Calculations on the (Mg_Hf–N_O) defect complex in ordered Hf0.5Zr0.5O2 in Pc, monoclinic (polar orthorhombic phase, Hf and Zr in alternate (001) planes, charge +3, at a 3-fold site of O, C1 symmetry, local vibrational mode: the 3rd highest of 3) with r2SCAN (remark: its lab check passed, but had no case like this) yield a Δω_harm (¹⁴N → ¹⁵N at the defect N) of -5.0 cm^-1.
With HSE06 on r²SCAN geometries, we obtain for MgZnO2:F (space group Pmc2₁) with F substituting 3.12% of O, [F_O] = 1.3×10²¹ cm⁻³ (ordered alloy, periodic array of neutral dopants, site beside 2 Mg and 2 Zn, at the undoped r2SCAN lattice, site symmetry m, no spin-orbit coupling) (remark: not checked against measurements; another form is close in energy, and other methods may prefer it) a penetration of the Fermi level into the conduction band of the impurity-free host with as many electrons in a uniform positive background of 1.144 eV.
With rev-vdW-DF2, we obtain for an ordered monolayer of the sulfonic acid C12H26O3S (R-SO3H → RSO3* + ½ H2, R = dodecyl) on bare NiAl(110) (3.46 molecules per nm², 2 per cell) (remark: not checked against measurements) a ΔE_rxn per molecule (vs uncoated surface + gas, negative if favourable) of -2.76 eV, an area-normalised energy of reaction between the uncoated substrate and the vapour (negative when exothermic) of -9.6 eV/nm² and a bare-substrate work function of 4.92 eV.
Calculations on the reaction Co(tmeda)Cl2* + Si(CH3)3* → Co(tmeda)Cl* + SiCl(CH3)3* on Co(0001) (tmeda: tetramethylethylenediamine) with optB88-vdW//rev-vdW-DF2 (remark: the same calculation in rev-vdW-DF2 missed its lab check; a bond is so stretched that an adsorbate may be little more than its pieces; the barrier may be far too high, as the path may not begin at the reactant's lowest pose; the path may not begin at the reactant's pose; only an estimate, as no saddle converged) yield an activation energy E_a (reference: reactants adsorbed separately) of 1.78 eV.
Calculations on an O atom (bonded to 4 Zn; to 5 Zn without the defect; 2.19 Å from the defect) at an O vacancy (charge +2; the missing O was bonded to 4 Zn; nearest metals Zn at 1.9 Å, Zn at 2.1 Å, Zn at 2.4 Å, Zn at 2.9 Å and Zn at 2.9 Å) in amorphous indium-zinc oxide (1:3 In:Zn) with HSE06 on r²SCAN geometries (remark: such values missed their lab check; a learned potential made the glass) yield a ¹⁷O quadrupolar coupling constant C_Q of 2.81 MHz.
With rev-vdW-DF2, we obtain for atomic C adsorbed on Ir(111) precovered with 5.8 O per nm² (1.03 nm² cell) a shortest adsorbate-to-substrate C–Ir bond distance of 1.94 angstrom.
With binary-encounter-Bethe (BEB) theory on G0W0 levels//ωB97X-D3(BJ), we obtain for gaseous HfH3(SH) (name: trihydrido(sulfanyl)hafnium) (remark: not checked against measurements) a total electron ionization cross section at 12 eV of 0.561 Å², a total electron ionization cross section at 15 eV of 2.48 Å², a total electron ionization cross section at 20 eV of 5.31 Å², a total electron ionization cross section at 30 eV of 8.48 Å², a total electron ionization cross section at 50 eV of 10.3 Å² and a total electron ionization cross section at 70 eV of 10.4 Å².
With HSE06 on r²SCAN+rVV10 geometries, we obtain for polar orthorhombic (Pca2_1) HfO2, La on 3.12% of cation sites, Y on 3.12% of cation sites, compensating O vacancies on 1.56% of O sites (zero pressure, one Hf30LaYO63 SQS) (remark: not checked against measurements) a calculated band gap E_g (counting any defect levels) of 5.03 eV.
With r2SCAN, we obtain for H diffusion along the coincidence-site-lattice interface between Mo(110) and β-Si3N4(0001) (commensurate 15:2 interface supercell, rotated 19.5°, Si3N4 strained 3.6%/1.5%) (remark: this method missed its lab check; an idealized interface) a sum of migration energy along [-111] and any defect formation energy of 1.17 eV, a sum of migration energy along [1-12] and any defect formation energy of 0.87 eV, a minimum activation energy over directions, referenced to bulk diffusion of 0.70 eV and a ΔQ + E_seg for the direction of lowest activation energy, with ΔQ = Q_gb − Q_bulk of -0.39 eV.
With LAK ΔSCF on r²SCAN geometries, we obtain for an O atom (of a hydroxyl; neighbours Zn at 1.94 Å (which has 4 O), Zn at 1.97 Å (4 O), Zn at 2.40 Å (4 O); H at 1.014 Å; 1.01 Å from the defect) at interstitial H (charge +1; as a hydroxyl; nearest metals Zn at 2.3 Å, Zn at 2.4 Å, Zn at 2.5 Å, Zn at 2.6 Å and Zn at 3.1 Å) in amorphous indium-zinc oxide (1:5 In:Zn) (remark: a learned potential made the glass; without the cell's charged background, about 0.2 eV higher per unit of positive charge) an O 1s core-level shift (CLS) from the mean O binding energy in the pristine film of 1.31 eV.
With transition-state theory on rev-vdW-DF2//r²SCAN+rVV10, we obtain for the reaction SiH3Cl(g) → SiH2Cl* + H* (dissociative adsorption) at facing atoms of two dimer rows (bare Si and bare Si) on (001)-oriented silicon with a clean 2×1 surface (2.36 nm² supercell) (remark: r2SCAN+rVV10 missed its lab check on barriers) a lg(k/s⁻¹) for passage over the barrier from the adsorbed state at 800 °C of 10.8 and a lg(k/s⁻¹) for passage over the barrier from the adsorbed state at 1000 °C of 10.9.
With HSE06, we obtain for Sc on Mg's site next to a vacancy of O in MgO in Fm-3m (charge 0, spin 1/2, about C2v symmetry, nucleus: O with 6 Mg at 2.07 to 2.11 Å, 4.61 Å from the atom with the most spin, mean of 2 alike) an isotropic ¹⁷O HFCC of 4.26 MHz, a uniaxial hyperfine constant b of the oxygen-17 nucleus (A∥ = a + 2b) of 0.28 MHz, a ¹⁷O quadrupole coupling constant of -0.11 MHz, a spin density integrated over the atom's Voronoi cell of -0.003 electrons and a p-orbital spin population in the atom's PAW sphere of -0.002 electrons.